Calculated properties

Mn₂TaB₄ (Immm) by r2SCAN => worst-axis resistivity scaling figure of merit ρ0 × λ 17.9 ×10⁻¹⁶ Ω m², transport spin polarization Pt -13 %
PdLa₆Se₅ (C2/m) by r2SCAN+rVV10 => worst-axis resistivity scaling figure of merit ρ0 × λ 55.0 ×10⁻¹⁶ Ω m²
ZrTh₂B₆C₃ (P6/mmm) by r2SCAN => worst-axis resistivity scaling figure of merit ρ0 × λ 24.2 ×10⁻¹⁶ Ω m²
ZnGa14Sn (P4/mmm) by r2SCAN => worst-axis resistivity scaling figure of merit ρ0 × λ 7.39 ×10⁻¹⁶ Ω m²
Mn3Ni12Zn (P4/mmm) by r2SCAN => worst-axis resistivity scaling figure of merit ρ0 × λ 16.4 ×10⁻¹⁶ Ω m², transport spin polarization Pt 42 %
Ag2SeS (Cm) by r2SCAN => worst-axis resistivity scaling figure of merit ρ0 × λ 52.6 ×10⁻¹⁶ Ω m²
Zr2AgGa2 (P4/mbm) by r2SCAN => worst-axis resistivity scaling figure of merit ρ0 × λ 29.1 ×10⁻¹⁶ Ω m²
Pd₃NiSr₂Ge₄ (P4̄m2) by r2SCAN => worst-axis resistivity scaling figure of merit ρ0 × λ 39.9 ×10⁻¹⁶ Ω m²
LaNi2SnAs (P4/nmm) by r2SCAN => worst-axis resistivity scaling figure of merit ρ0 × λ 34.0 ×10⁻¹⁶ Ω m²
Ca2Ni3RhSi4 (P-4m2) by r2SCAN => worst-axis resistivity scaling figure of merit ρ0 × λ 39.4 ×10⁻¹⁶ Ω m²
ordered VW₀.₈Mo₀.₂ (P4/mmm) by r2SCAN => worst-axis resistivity scaling figure of merit ρ0 × λ 8.38 ×10⁻¹⁶ Ω m²
V₄C₂PS (P6̄m2) by r2SCAN => worst-axis resistivity scaling figure of merit ρ0 × λ 12.7 ×10⁻¹⁶ Ω m², transport spin polarization Pt -1 %
La2YGe2 (P4/mbm) by r2SCAN => worst-axis resistivity scaling figure of merit ρ0 × λ 87.8 ×10⁻¹⁶ Ω m², transport spin polarization Pt 60 %
Y4C2BiS (P-6m2) by r2SCAN => worst-axis resistivity scaling figure of merit ρ0 × λ 599 ×10⁻¹⁶ Ω m²
Ba3YFe2O8 (P-3m1) by r2SCAN+U => worst-axis resistivity scaling figure of merit ρ0 × λ 63.1 ×10⁻¹⁶ Ω m², transport spin polarization Pt 100 %
Al₇Cu₂YCa₂ (R3̄m) by r2SCAN => worst-axis resistivity scaling figure of merit ρ0 × λ 30.4 ×10⁻¹⁶ Ω m²